Computed values

We ran HSE06 with spin–orbit coupling on CB electrons in orthorhombic SiAs2 and found that its thermopower at 300 K for a doping level of 1e+18 cm⁻³ is -454 μV K⁻¹, its thermopower at 300 K for a doping level of 1e+19 cm⁻³ is -262 μV K⁻¹, its thermopower at 300 K for a doping level of 1e+20 cm⁻³ is -118 μV K⁻¹ and its thermopower at 300 K for a doping level of 1e+21 cm⁻³ is -59 μV K⁻¹.
We ran r²SCAN with spin–orbit coupling on p-type conduction in monoclinic Li2SO4 (remark: The holes are so heavy that they may hop rather than move in bands, which the calculation assumes) and found that its thermopower at 300 K for a doping level of 1e+18 cm⁻³ is 819 μV K⁻¹, its thermopower at 300 K for a doping level of 1e+19 cm⁻³ is 620 μV K⁻¹, its thermopower at 300 K for a doping level of 1e+20 cm⁻³ is 422 μV K⁻¹ and its thermopower at 300 K for a doping level of 1e+21 cm⁻³ is 225 μV K⁻¹.
When p-type conduction in Al3Ho (Pm-3m) is calculated with r²SCAN with spin–orbit coupling (remark: The undoped crystal's own electrons and holes change the coefficient by 10 μV/K or more up to 10²¹ per cm³ at 300 K, up to 10²¹ at 600 K and up to 10²¹ at 900 K, and the second set's often at heavier doping and lower temperature too. Those values, of which some even have their sign reversed, hang on the overlap, and on giving electrons and holes the same relaxation time. r2SCAN can close a real gap. In the DFT code and without spin-orbit coupling, HSE06 gives these bands no gap), the thermopower at 300 K for a doping level of 1e+18 cm⁻³ is 0 μV K⁻¹, the thermopower at 300 K for a doping level of 1e+19 cm⁻³ is 0 μV K⁻¹, the thermopower at 300 K for a doping level of 1e+20 cm⁻³ is 0 μV K⁻¹ and the thermopower at 300 K for a doping level of 1e+21 cm⁻³ is 0 μV K⁻¹.
We ran HSE06 with spin–orbit coupling on CB electrons in PdN2O6 (P2_1/c) (remark: The electrons are so heavy that they may hop rather than move in bands, which the calculation assumes) and found that its thermopower at 300 K for a doping level of 1e+18 cm⁻³ is -810 μV K⁻¹, its thermopower at 300 K for a doping level of 1e+19 cm⁻³ is -611 μV K⁻¹, its thermopower at 300 K for a doping level of 1e+20 cm⁻³ is -412 μV K⁻¹ and its thermopower at 300 K for a doping level of 1e+21 cm⁻³ is -211 μV K⁻¹.